DFT results

[DFT (PBE)] NbGeSb (100) [P4/nmm], 7.4 Å film: density of states N(E) averaged over approximately EF ± 0.2 eV = 0.779 states/eV per atom
[DFT (r2SCAN)] In₃PAs₂ [Pmm2], Ge_P, 1 in 4: lattice parameter along the a axis = 4.292 angstrom, b lattice parameter = 12.92 angstrom, unit-cell parameter c = 6.019 angstrom, avg. dopant–NN distance (4 neighbors) = 2.610 angstrom, relative change in volume per atom = 0.991 %
[HSE06@PBE] LuYO₃ (11-20) [P3m1], 3.6 Å film: calculated minimum direct band gap = 4.533 eV
[SCAN] gallium phosphate (100) [I-4], 9.9 Å film: CBM depth below vacuum = 5.17 eV
[DFT-LDA] Ni₄ZnMgO₈ [I-4] (remark: doubtful: the cell and its end members may not have kept one structure): energy relative to the composition-weighted average of MgNi₂O₄ and ZnNi₂O₄ in their I41/a forms = -1.535 meV atom⁻¹
[PET-MAD-S 1.6 (machine-learned potential)] TaHfSe4 [P-6m2], Br substituting for Se (next to 3 Hf), 1 in 16 (remark: doubtful: it includes the strain energy of another functional's geometry): substitution energy = -0.61 eV
[DFT (r2SCAN)] Ag₃InO₂ [R-3m], Ni_In, 1 in 4 (remark: doubtful: it includes the strain energy of another functional's geometry): substitution energy = 0.38 eV
[DFT (PBE)] corundum-type vanadium sesquioxide (0001) [R-3c], 4.8 Å film: net magnetization = 0.80 μ_B/atom
[r2SCAN+D3(BJ)] Sn2SeS3, sheet: mean 2D Young's modulus = 73.16 N/m
[DFT (r2SCAN)] Bi2Sb2Se2STe3, sheet (remark: doubtful): VBM depth below vacuum = 5.43 eV
[DFT (PBE)] MoWN₂ [P3m1] (remark: doubtful: it includes the strain energy of another functional's geometry): heat of formation = -0.12 eV atom⁻¹
[DFT (r2SCAN)] SnSiO₄ (010) [Cmmm], 6.5 Å film: calculated energy band gap = 2.37 eV